Computed values

Formula; Space group; Functional; Remark; Energy of mixing from SrYAu2Zn2 and CaYAu2Zn2 in the P-3m1 structure [meV/atom]
monoclinic ordered Sr0.5Ca0.5YAu2Zn2; No. 12; AM05; doubtful: it includes the strain energy of another functional's geometry; 4.519